- a-InZnO (In:Zn = 1:3), O atom (bonded to 4 Zn at 1.89 to 2.05 Å), quenched sample no. 2, free of defects: HSE06 on r²SCAN geometries (remark: such values missed their lab check; a learned potential made the glass) ¹⁷O quadrupole coupling constant (C_Q) 3.45 MHz
- amorphous InGaZnO4 of low density (5.53 g/cm³), O atom (bonded to 2 In and 1 Ga; 3.95 Å from the defect) at an O vacancy (charge 0; the missing O was bonded to 3 In and 1 Zn; nearest metals In at 1.7 Å, Zn at 2.0 Å, In at 2.5 Å, In at 2.9 Å and In at 2.9 Å): r2SCAN meta-GGA (remark: such values missed their lab check; a learned potential made the glass) ¹⁷O quadrupole coupling constant (C_Q) 4.98 MHz, quadrupole asymmetry parameter η 0.18
- amorphous In-Ga-Zn-O (In:Ga:Zn = 1:1:2), O atom (bonded to 4 Zn; 3.57 Å from the defect) at an O vacancy holding one H (charge -1; as H on metal; the missing O was bonded to 2 In and 2 Zn; nearest metals In at 1.7 Å, Zn at 1.9 Å, Zn at 2.0 Å, Zn at 2.6 Å and Zn at 3.3 Å): r2SCAN meta-GGA (remark: such values missed their lab check; a learned potential made the glass; it may ionize in a larger cell; metals trap two of the electrons, and in HSE06 such forms are almost never as stable as charge +1; includes a lasting rearrangement of the glass) ¹⁷O quadrupole coupling constant (C_Q) 3.59 MHz, quadrupole asymmetry parameter η 0.39
- amorphous In-Ga-Zn-O (In:Ga:Zn = 1:1:4), O atom (bonded to 4 Zn; 3.65 Å from the defect) at an O vacancy holding one H (charge +1; as H on metal; the missing O was bonded to 2 Ga and 1 Zn; nearest metals Zn at 1.9 Å, Ga at 1.9 Å, Ga at 1.9 Å, Ga at 3.2 Å and Ga at 3.4 Å): r2SCAN meta-GGA (remark: such values missed their lab check; a learned potential made the glass; the sign means little, as η is near 1) ¹⁷O quadrupole coupling constant (C_Q) 2.78 MHz, quadrupole asymmetry parameter η 0.98
- amorphous In-Ga-Zn-O (In:Ga:Zn = 2:1:1), O atom (bonded to 1 In and 2 Ga; 3.88 Å from the defect) at interstitial H (charge -1; as H on metal; nearest metals In at 1.8 Å, In at 1.9 Å, Ga at 2.8 Å, In at 3.4 Å and Ga at 3.5 Å): LAK on r²SCAN geometries (remark: such values missed their lab check; a learned potential made the glass; usually not the lowest form at this charge) ¹⁷O quadrupole coupling constant (C_Q) 4.17 MHz
- amorphous In2O3, O atom (bonded to 3 In; 2.31 Å from the defect) at interstitial H (charge -1; as H on metal; nearest metals In at 1.8 Å, In at 1.9 Å, In at 2.8 Å, In at 2.9 Å and In at 3.5 Å): HSE06 on r²SCAN geometries (remark: such values missed their lab check; a learned potential made the glass; usually not the lowest form at this charge) ¹⁷O quadrupole coupling constant (C_Q) 5.02 MHz
- amorphous In-Ga oxide (In:Ga = 2:1), O atom (bonded to 1 In and 2 Ga at 1.89 to 2.18 Å), defect-free, quenched sample 1: r2SCAN meta-GGA (remark: such values missed their lab check; a learned potential made the glass) ¹⁷O quadrupole coupling constant (C_Q) 5.81 MHz, quadrupole asymmetry parameter η 0.60
- amorphous In-Ga-Zn-O (In:Ga:Zn = 2:3:1), O atom (bonded to 1 In, 1 Ga and 1 Zn at 1.89 to 2.08 Å), quenched sample no. 1, free of defects: r²SCAN with semicore states (remark: such values missed their lab check; a learned potential made the glass) ¹⁷O quadrupole coupling constant (C_Q) 5.26 MHz
- amorphous In-Ga-Zn-O (In:Ga:Zn = 3:1:1), O atom (bonded to 2 In, 1 Ga and 1 Zn at 2.05 to 2.12 Å), quenched sample no. 3, free of defects: LAK on r²SCAN geometries (remark: such values missed their lab check; a learned potential made the glass) ¹⁷O quadrupole coupling constant (C_Q) 1.73 MHz
- amorphous In-Ga-Zn-O (In:Ga:Zn = 3:1:2), O atom (bonded to 3 In and 1 Ga; 3.48 Å from the defect) at interstitial H (charge -1; as a hydroxyl; nearest metals Zn at 2.2 Å, In at 2.5 Å, In at 2.7 Å, Ga at 3.3 Å and Ga at 3.3 Å): r2SCAN meta-GGA (remark: such values missed their lab check; a learned potential made the glass; the structure isn't a minimum in HSE06; it may ionize in a larger cell; metals trap two of the electrons, and in HSE06 such forms are almost never as stable as charge +1; includes a lasting rearrangement of the glass) ¹⁷O quadrupole coupling constant (C_Q) -3.33 MHz, quadrupole asymmetry parameter η 0.22
- amorphous In-Ga-Zn-O (In:Ga:Zn = 5:1:6), O atom (bonded to 2 In and 2 Zn; 2.85 Å from the defect) at interstitial H (charge -1; as H on metal; nearest metals In at 2.1 Å, In at 2.2 Å, In at 2.2 Å, In at 2.9 Å and Zn at 2.9 Å): LAK on r²SCAN geometries (remark: such values missed their lab check; a learned potential made the glass; usually not the lowest form at this charge) ¹⁷O quadrupole coupling constant (C_Q) 1.45 MHz
- amorphous In-Ga-Zn-O (In:Ga:Zn = 4:2:3), O atom (bonded to 4 Zn; 2.91 Å from the defect) at interstitial H (charge -1; as a hydroxyl; nearest metals Ga at 2.3 Å, Zn at 2.5 Å, Zn at 2.5 Å, Zn at 2.5 Å and Ga at 2.6 Å): LAK on r²SCAN geometries (remark: such values missed their lab check; a learned potential made the glass; it may ionize in a larger cell; metals trap two of the electrons, and in HSE06 such forms are almost never as stable as charge +1) ¹⁷O quadrupole coupling constant (C_Q) -2.22 MHz
- amorphous In-Ga-Zn-O (In:Ga:Zn = 1:3:6), O atom (bonded to 1 In and 3 Zn; 3.13 Å from the defect) at an O vacancy holding two H (charge 0; as two H on metals; the missing O was bonded to 1 In, 1 Ga and 1 Zn; nearest metals Ga at 2.2 Å, Zn at 2.2 Å, In at 2.3 Å, Zn at 3.3 Å and Zn at 3.5 Å): r2SCAN meta-GGA (remark: such values missed their lab check; a learned potential made the glass) ¹⁷O quadrupole coupling constant (C_Q) -2.08 MHz, quadrupole asymmetry parameter η 0.76
- amorphous Ga-Zn oxide (Ga:Zn = 1:1), O atom (bonded to 4 Zn; 2.98 Å from the defect) at an O vacancy (charge +2; the missing O was bonded to 2 Ga and 1 Zn; nearest metals Ga at 1.9 Å, Ga at 2.0 Å, Zn at 2.2 Å, Zn at 3.1 Å and Ga at 3.2 Å): HSE06 on r²SCAN geometries (remark: such values missed their lab check; a learned potential made the glass) ¹⁷O quadrupole coupling constant (C_Q) -2.38 MHz
- amorphous In-Ga-Zn-O (In:Ga:Zn = 10:1:1), O atom (bonded to 3 In and 1 Zn at 1.98 to 2.22 Å), quenched sample no. 3, free of defects: r²SCAN with semicore states (remark: such values missed their lab check; a learned potential made the glass; the sign means little, as η is near 1) ¹⁷O quadrupole coupling constant (C_Q) -1.23 MHz
- amorphous In-Ga-Zn-O (In:Ga:Zn = 1:3:2), O atom (bonded to 1 In and 2 Ga at 1.86 to 2.13 Å), quenched sample no. 7, free of defects: r2SCAN meta-GGA (remark: such values missed their lab check; a learned potential made the glass) ¹⁷O quadrupole coupling constant (C_Q) 4.12 MHz, quadrupole asymmetry parameter η 0.67
- amorphous In-Ga-Zn-O (In:Ga:Zn = 1:2:1), O atom (bonded to 1 In, 1 Ga and 2 Zn; 3.69 Å from the defect) at interstitial H (charge -1; as H on metal; nearest metals In at 1.8 Å, Ga at 2.2 Å, Ga at 2.7 Å, Zn at 3.1 Å and In at 3.1 Å): r2SCAN meta-GGA (remark: such values missed their lab check; a learned potential made the glass; usually not the lowest form at this charge) ¹⁷O quadrupole coupling constant (C_Q) -1.82 MHz, quadrupole asymmetry parameter η 0.26
- a-InGaO (In:Ga = 1:2), O atom (bonded to 1 In and 2 Ga; 2.89 Å from the defect) at an O vacancy holding one H (charge -1; as H on metal; the missing O was bonded to 2 In and 2 Ga; nearest metals Ga at 1.9 Å, Ga at 2.4 Å, In at 2.5 Å, In at 2.6 Å and In at 2.7 Å): HSE06 on r²SCAN geometries (remark: such values missed their lab check; a learned potential made the glass; metals trap two of the electrons, and in HSE06 such forms are almost never as stable as charge +1) ¹⁷O quadrupole coupling constant (C_Q) 5.91 MHz
- amorphous In-Ga-Zn-O (In:Ga:Zn = 2:1:3), O atom (bonded to 1 In, 2 Ga and 1 Zn at 1.87 to 2.31 Å), quenched sample no. 1, free of defects: HSE06 on r²SCAN geometries (remark: such values missed their lab check; a learned potential made the glass) ¹⁷O quadrupole coupling constant (C_Q) 2.22 MHz
- amorphous Ga2O3, O atom (bonded to 3 Ga; 2.78 Å from the defect) at an O vacancy holding one H (charge -1; as H on metal; the missing O was bonded to 4 Ga; nearest metals Ga at 1.9 Å, Ga at 2.1 Å, Ga at 2.2 Å, Ga at 2.3 Å and Ga at 3.2 Å): r2SCAN meta-GGA (remark: such values missed their lab check; a learned potential made the glass; metals trap two of the electrons, and in HSE06 such forms are almost never as stable as charge +1) ¹⁷O quadrupole coupling constant (C_Q) 3.89 MHz, quadrupole asymmetry parameter η 0.71
- a-InZnO (In:Zn = 5:1), O atom (bonded to 1 In and 2 Zn at 1.93 to 2.07 Å), quenched sample no. 2, free of defects: HSE06 on r²SCAN geometries (remark: such values missed their lab check; a learned potential made the glass) ¹⁷O quadrupole coupling constant (C_Q) 3.58 MHz
- amorphous In-Ga-Zn-O (In:Ga:Zn = 2:2:1), O atom (bonded to 1 In, 2 Ga and 1 Zn at 1.90 to 2.22 Å), quenched sample no. 3, free of defects: r2SCAN meta-GGA (remark: such values missed their lab check; a learned potential made the glass) ¹⁷O quadrupole coupling constant (C_Q) -2.79 MHz, quadrupole asymmetry parameter η 0.71
- a-GaZnO (Ga:Zn = 1:2), O atom (neighbours Ga at 1.86 Å (which has 4 O), Ga at 1.88 Å (4 O), Zn at 2.11 Å (4 O); 2.46 Å from the defect) at interstitial H (charge -1; as H on metal; nearest metals Zn at 1.6 Å, Zn at 1.8 Å, Ga at 2.8 Å, Ga at 2.9 Å and Ga at 3.1 Å): r2SCAN meta-GGA (remark: such values missed their lab check; a learned potential made the glass; usually not the lowest form at this charge) ¹⁷O quadrupole coupling constant (C_Q) 6.37 MHz, quadrupole asymmetry parameter η 0.63
- amorphous In-Ga oxide (In:Ga = 1:1), O atom (bonded to 2 In and 1 Ga at 1.90 to 2.10 Å), defect-free, quenched sample 1: HSE06 on r²SCAN geometries (remark: such values missed their lab check; a learned potential made the glass) ¹⁷O quadrupole coupling constant (C_Q) 5.47 MHz